Computed values

formula	symmetry	case	functional	volume [Å³ per atom]
Rb₂Sn₂O₅	P4/mmm	-1.2% strain applied along the [100] axis	DFT (PBEsol)	16